DFT results

amorphous SiO2 with a surface OH density of 4.1 nm⁻², etch step (*O)2Si(OH)2 + H2O(g) → (*O)Si(OH)3 + *OH (H2O breaking the Si-O back bond, with a neighbouring group of the surface as the proton's relay; once the site has reacted with 1 H2O), reaction site: Si, initial bonds to O: 1.62, 1.63, 1.63 and 1.64 Å, bond broken: 1.64 Å, cell area: 1.45 nm²; r2SCAN+rVV10 (remark: one patch of a glass that a learned potential made; one site of one small amorphous model; the surface is metastable, as it has a lower form; charges from the smooth valence density); overall Bader (AIM) charge on the atoms of gas-phase origin with the products adsorbed on the surface: -0.10 e
fluorinated β-Ga2O3(010), with 2.9 terminal F and 8.7 bridging F per nm², etch step *GaF3 + HF(g) → *GaF3-F + H (on 1 O) (HF splitting its H-F bond), 1.37 nm² slab model; r2SCAN+rVV10 (remark: the surface is metastable, as it has a lower form; charges from the smooth valence density); total Bader charge of the gas-derived atoms at the transition state: -0.01 e; overall Bader (AIM) charge on the atoms of gas-phase origin with the products adsorbed on the surface: 0.00 e
pristine AlN(10-10), etch step CH3F(g) → CH3 (on 1 N) + F (on 1 Al) (CH3F breaking its C-F bond), 0.93 nm² slab model; r2SCAN+rVV10 (remark: charges from the smooth valence density); total Bader charge of the gas-derived atoms at the transition state: -0.29 e; overall Bader (AIM) charge on the atoms of gas-phase origin with the products adsorbed on the surface: -0.59 e
β-Si3N4(0001) surface with 6.0 F atoms and 6.0 NH groups per nm², etch step (*N)2SiF2 + HF(g) → (*N)SiF3 + *NH (HF breaking the Si-N back bond; once the site has reacted with 1 HF; the site also has a dative bond to *NH2), 1.50 nm² slab model; r2SCAN+rVV10 (remark: other bonds change too; charges from the smooth valence density); overall Bader (AIM) charge on the atoms of gas-phase origin with the products adsorbed on the surface: -0.38 e
fluorinated monoclinic ZrO2(-111), with 18.0 F per nm², etch step *ZrF5 + HF(g) → *ZrF5-F + H (on 1 O) (HF splitting its H-F bond), 1.33 nm² slab model; r2SCAN+rVV10 (remark: a surface atom is also pulled from its site; the surface is metastable, as it has a lower form; charges from the smooth valence density); overall Bader (AIM) charge on the atoms of gas-phase origin with the products adsorbed on the surface: 0.09 e
pristine GaN(10-10), etch step CH3F(g) → CH3 (on 1 N) + F (on 1 Ga) (CH3F breaking its C-F bond), 0.99 nm² slab model; r2SCAN+rVV10 (remark: charges from the smooth valence density); total Bader charge of the gas-derived atoms at the transition state: -0.21 e; overall Bader (AIM) charge on the atoms of gas-phase origin with the products adsorbed on the surface: -0.39 e
clean InP(110) surface, reaction Ga(CH3)3(g) → Ga(CH3)2* + CH3* (dissociative adsorption; Ga(CH3)2 goes to the P atom and CH3 to the In atom) at two bonded surface atoms (bare In and bare P), lateral cell size 1.47 nm²; r2SCAN+rVV10 (remark: charges from the smooth valence density); total Bader charge of the atoms that came from the gas (at the transition state): 0.02 e; total Bader charge of the atoms that came from the gas (with the products adsorbed): 0.02 e
fluorinated α-Al2O3(0001), with 15.3 bridging F per nm², etch step *AlF3 + HF(g) → *AlF3-F + H (on 1 O) (HF splitting its H-F bond), 1.37 nm² slab model; r2SCAN+rVV10 (remark: a surface atom is also pulled from its site; the reacting atom has left the lattice; charges from the smooth valence density); overall Bader (AIM) charge on the atoms of gas-phase origin with the products adsorbed on the surface: -0.16 e